Simulation summary

crystal; case; method; remark; change in E_ads with respect to the pristine surface (positive = less strongly bound) [eV]
H atom adsorbed on Ru(0001) at a CO precoverage of 3.8 nm⁻²; 1.59 nm² cell; rev-vdW-DF2; "this method missed its lab check on clean surfaces; the clean surface's cell may differ in width"; 0.06
adsorbed H₂ on Mo(110) with preadsorbed Br at 3.6 atoms/nm²; 1.12 nm² cell; optB88-vdW//rev-vdW-DF2; "the same calculation in rev-vdW-DF2 missed its lab check on clean surfaces; it may split as it lands"; 0.02